First-principles data

HSE gives Ti4CN (Cmmm) a calculated band gap of 0.00 eV.
GGA-PBEsol gives orthorhombic AsPRh3 (I212121, No. 24) (+2.4% biaxial (100) strain at constant perpendicular cell length) a calculated band gap of 0.00 eV.
r²SCAN gives cubic Cl6Rb2Si (Fm-3m, No. 225) a calculated band gap of 3.69 eV.
r²SCAN0+SOC predicts that Mg3Hg4S5Se2 (R3m) has a calculated band gap of 1.90 eV.
HSE gives RbLiCl2 (P4/nmm) (+2.4% uniaxial strain along [001], other dimensions held) a calculated band gap of 5.97 eV.
rVV10 gives TiMoS4 (R3m) a calculated band gap of 0.00 eV.
DD-r²SCANH gives monoclinic FInMoO4 (C2/m, No. 12) (uniaxial [001] strain of -3%) a calculated band gap of 7.38 eV.
GW (G0W0@HSE06) predicts that cubic AlNbO4 (F-43m, No. 216) has a calculated band gap of 7.72 eV.
HSEsol gives MgCd3STe3 (Pm) a calculated band gap of 1.22 eV.
r²SCAN predicts that orthorhombic AlCuHf2 (Amm2, No. 38) has a calculated band gap of 0.00 eV.
r²SCAN predicts that trigonal BaLaSn2Zn2 (P-3m1, No. 164) has a calculated band gap of 0.00 eV.
HSE predicts that Ga2GeS (I-42d) has a calculated band gap of 1.57 eV.